At the HSE06 hybrid DFT level, Mo16AgAu (C2/m) (+0.8% uniaxial strain along [100]) shows a density of states within about 0.4 eV of the Fermi energy of 0.662 states/eV per atom.
At the AM05 level, WCr₂PtC (tungsten chromium platinum carbide) (P4/mmm) shows a density of states within about 0.4 eV of the Fermi energy of 0.966 states/eV per atom and a maximum site-projected spin moment of 1.078 μB.
According to r2SCAN meta-GGA, V6TeSe (P3) (at 12 GPa) has a density of states within about 0.4 eV of the Fermi energy of 0.545 states/eV per atom.
According to DFT-LDA, Zr₈Fe₃Pt intermetallic (C222) ([001]–[010] shear strain: +1.2%) has a density of states within about 0.4 eV of the Fermi energy of 1.107 states/eV per atom.
According to DFT (PBEsol), Mn3Se4 (Fd-3m) has a density of states within about 0.4 eV of the Fermi energy of 0.605 states/eV per atom, a spin polarisation of the electronic states near the Fermi level of 39.22 %, an isotropic shear modulus μ (Hill approximation) of 16.87 GPa, a Hill Young's modulus EH of 45.69 GPa, a stiffness matrix element C11 of 65.55 GPa and a stiffness matrix element C12 of 45.50 GPa.
At the r2SCAN meta-GGA level, AuCuBr6 (P-3) shows a density of states within about 0.4 eV of the Fermi energy of 0.819 states/eV per atom and a total-energy difference E − E(ordered R3̄) of 20.81 meV per atom.
According to SOGGA11, MnNi5Cu6 (Immm) (at 9 GPa) has a density of states within about 0.4 eV of the Fermi energy of 1.031 states/eV per atom, a spin polarisation of the electronic states near the Fermi level of -10.18 % and a maximum site-projected spin moment of 3.201 μB.
According to rMS-RPBEl, YW4Cu3O12 (Im-3) has a density of states within about 0.4 eV of the Fermi energy of 0.452 states/eV per atom.
At the N12 level, Mg₃Y₃Hg₃TlIn₂ (Imm2) ([010]–[001] shear strain: +1.5%) shows a density of states within about 0.4 eV of the Fermi energy of 0.336 states/eV per atom.
At the HSE06 hybrid DFT level, Zr₄PtIn₂Ga intermetallic (P4/mmm) shows a density of states within about 0.4 eV of the Fermi energy of 0.551 states/eV per atom.
At the DFT (PBEsol) level, Co₂PtCu₈ intermetallic (C2/m) shows a density of states within about 0.4 eV of the Fermi energy of 0.680 states/eV per atom, a spin polarisation of the electronic states near the Fermi level of -49.97 % and a maximum site-projected spin moment of 1.558 μB.
At the rev-vdW-DF2 level, Sn₃MoSe₂Te₆ (P3m1) shows a density of states within about 0.4 eV of the Fermi energy of 0.548 states/eV per atom.
At the HSE06 hybrid DFT level, NbTa₅Mo₆ intermetallic (Immm) (in the unit cell of NbW₅Mo₆) shows a density of states within about 0.4 eV of the Fermi energy of 0.577 states/eV per atom.
At the rSCAN level, NbSeS (P-3m1) (P-3m1 order with 12% unlike pairs) shows a density of states within about 0.4 eV of the Fermi energy of 0.523 states/eV per atom.
According to r²SCAN+SOC, LuScNb₂Si₂ (lutetium scandium niobium silicide) (Ima2) has a density of states within about 0.4 eV of the Fermi energy of 0.685 states/eV per atom.
According to DFT-LDA, ZrCo₆P₄ (zirconium cobalt phosphide) (P6̄m2) (+2.4% (101̄0) biaxial strain, out-of-plane dimension fixed) has a density of states within about 0.4 eV of the Fermi energy of 0.723 states/eV per atom.
At the SG4 level, LuCu₇O₁₂ (lutetium copper oxide) (Im3̄) shows a density of states within about 0.4 eV of the Fermi energy of 0.441 states/eV per atom.
According to DFT (PBEsol), TiW₂Mo₄Al intermetallic (R3m) (uniaxial ε_[0001] = +2%, ε⊥ = 0) has a density of states within about 0.4 eV of the Fermi energy of 0.851 states/eV per atom, a ΔE vs. the undeformed cell of 6.453 meV per atom and a uniaxial stress σ (positive in tension) of 6.977 GPa.
According to r2SCAN meta-GGA, La₂Ni₁₇ intermetallic (R3̄m) (in the unit cell of La₂Fe₁₇) has a density of states within about 0.4 eV of the Fermi energy of 1.084 states/eV per atom, a spin polarisation of the electronic states near the Fermi level of -67.08 % and a maximum site-projected spin moment of 0.608 μB.
At the r2SCAN meta-GGA level, Y₄Si₃ (yttrium silicide) (I4̄3d) (at 1.5 GPa) shows a density of states within about 0.4 eV of the Fermi energy of 0.390 states/eV per atom.
At the r2SCAN meta-GGA level, Hf2TiVO8 (Pmm2) (-1.6% uniaxial strain along [010]) shows a density of states within about 0.4 eV of the Fermi energy of 0.138 states/eV per atom, a spin polarisation of the electronic states near the Fermi level of 99.08 %, a maximum site-projected spin moment of 1.034 μB, a ΔE vs. the undeformed cell of 2.959 meV per atom and a uniaxial stress σ (positive in tension) of -4.643 GPa.
At the MGGAC level, Co₂₁B₆Sn₂ (Fm3̄m) shows a density of states within about 0.4 eV of the Fermi energy of 0.805 states/eV per atom, a spin polarisation of the electronic states near the Fermi level of -54.79 % and a maximum site-projected spin moment of 2.168 μB.
At the vdW-DF3-opt1 level, Ti₃Mn₈Al intermetallic (P3m1) shows a density of states within about 0.4 eV of the Fermi energy of 1.150 states/eV per atom.
At the DFT (PBEsol) level, PdPt₃Se₈ (palladium platinum selenide) (R3̄) shows a density of states within about 0.4 eV of the Fermi energy of 0.587 states/eV per atom.
According to WC, FeAg₃F₇ (iron silver fluoride) (Cmmm) ([100]–[001] shear strain: +3.6%) has a density of states within about 0.4 eV of the Fermi energy of 0.521 states/eV per atom, a spin polarisation of the electronic states near the Fermi level of 36.00 % and a maximum site-projected spin moment of 3.972 μB.
At the AM05+U level, Al₂W₂O₇ (aluminum tungsten oxide) (C2/m) shows a density of states within about 0.4 eV of the Fermi energy of 0.273 states/eV per atom.
At the rev-vdW-DF2 level, WReTe₄ (tungsten rhenium telluride) (Pmmn) shows a density of states within about 0.4 eV of the Fermi energy of 0.362 states/eV per atom.
According to HSE06 hybrid DFT, VMnPt₄Al₂ intermetallic (P4mm) ([100]–[001] shear strain: +2.25%) has a density of states within about 0.4 eV of the Fermi energy of 0.236 states/eV per atom and a maximum site-projected spin moment of 4.239 μB.
According to HSE06 hybrid DFT, Fe₆PtPd intermetallic (C2/m) (ordered P4/mmm structure) has a density of states within about 0.4 eV of the Fermi energy of 0.333 states/eV per atom, a spin polarisation of the electronic states near the Fermi level of -52.18 % and a maximum site-projected spin moment of 3.222 μB.
At the HSE06 hybrid DFT level, UCo₃ intermetallic (R3̄m) shows a density of states within about 0.4 eV of the Fermi energy of 0.736 states/eV per atom.
At the DFT (PBEsol) level, NbSi (niobium silicide) (Cmmm) shows a density of states within about 0.4 eV of the Fermi energy of 0.518 states/eV per atom.
At the r2SCAN meta-GGA level, Nb₁₀Mo intermetallic (C2/m) (at 4 GPa) shows a density of states within about 0.4 eV of the Fermi energy of 1.228 states/eV per atom.